Task: estimate the PET-OMat-S (machine-learned potential) result for ScAlN₂ [P3m1] (-4.5% biaxial strain in the (0001) plane).
Answer: energy relative to the unstrained cell 41.53 meV/atom and mean in-plane stress, positive in tension -12.97 GPa

Q: What does LDA give for B1 calcium selenide (-1.2% biaxial strain in the (001) plane)?
A: The energy relative to the unstrained cell is 3.277 meV/atom and the mean in-plane stress, positive in tension is -1.869 GPa.

Q: What does WC give for zinc-blende boron phosphide (-0.75% uniaxial strain along [111])?
A: The energy relative to the unstrained cell is 0.822 meV/atom and the uniaxial stress, positive in tension is -2.979 GPa.

Task: estimate the r²SCAN+D3(BJ) result for berndtite (tin disulfide) [P3̄m1] (+1.6% biaxial strain in the (0001) plane).
Answer: energy relative to the unstrained cell 5.829 meV/atom and mean in-plane stress, positive in tension 2.414 GPa

Task: estimate the AM05 result for In [I4/mmm] (+2% uniaxial strain along [100]) (remark: doubtful).
Answer: energy relative to the unstrained cell -0.842 meV/atom

Task: estimate the PW91 result for gold(I) sulfide [Pn3̄m] (+1% biaxial strain in the (001) plane).
Answer: energy relative to the unstrained cell 0.341 meV/atom and mean in-plane stress, positive in tension 0.229 GPa

Task: estimate the PET-OMat-S (machine-learned potential) result for MgZnO₂ [P4/mmm] (-1.2% biaxial strain in the (001) plane).
Answer: energy relative to the unstrained cell 2.281 meV/atom and mean in-plane stress, positive in tension -3.144 GPa

Q: What does PBE+D3 give for Ca3NSb [Pm-3m] (+3.6% uniaxial strain along [001], other dimensions held)?
A: The energy relative to the unstrained cell is 11.10 meV/atom and the uniaxial stress, positive in tension is 4.136 GPa.